- Pt (Fm-3m), (311) surface, 3.5 Å film: HSE06 calculated bandgap energy 0.00 eV [observed: bulk Pt (Fm-3m): band gap = 0 eV (a metal, no gap)]
- TaNb2Mo2Si10 (Fmmm): HSE06 calculated bandgap energy 0.00 eV
- Hf2CN4(11-20) surface (P-3m1), 8.8 Å thick film: PBEsol calculated bandgap energy 1.93 eV
- SrMg5Te5Se (Cm): M11 calculated bandgap energy 6.41 eV
- PdAsS(001) surface (P2_13), 8.9 Å thick film: r²SCAN calculated bandgap energy 0.00 eV
- Ca3InGa, film with its surfaces parallel to the (001) planes, thickness ≈ 8 Å, indexed as {110} in the underlying tetragonal cell, Ba substituted for the outermost Ca: HISS calculated bandgap energy 0.00 eV
- ordered Bi2S2.5Se0.5(010) surface (C2/m), 6.1 Å thick film: HSE06 calculated bandgap energy 1.29 eV
- tetragonal PbTiO3: HSE06 calculated bandgap energy 3.16 eV
- SrAu2Zn2(100) surface (I4/mmm), 4.2 Å thick film: PBEsol+D3(BJ) calculated bandgap energy 0.00 eV
- Ru2Co5, film with its surfaces parallel to the (0001) planes, around 14 Å thick, {111} surface in the parent cubic setting, substitutional Cu on the outermost Ru sites: HISS calculated bandgap energy 0.00 eV
- SrMo2S6 (C2/m): HSE06 calculated bandgap energy 1.12 eV
- Zr2N2O (C2/m), (010) surface, 8.5 Å film: HSE06 calculated bandgap energy 2.53 eV
- CoSbP (P21/c): SCAN calculated bandgap energy 0.27 eV
- TiNi4Cu3(100) surface (I4/mmm), 5.5 Å thick film: HSE06 calculated bandgap energy 0.00 eV
- Au8Ag(110) surface (I4/mmm), 6.1 Å thick film: LDA calculated bandgap energy 0.00 eV
- Mg2ZnN2(110) surface (I4/mmm), 6.6 Å thick film: LDA calculated bandgap energy 0.91 eV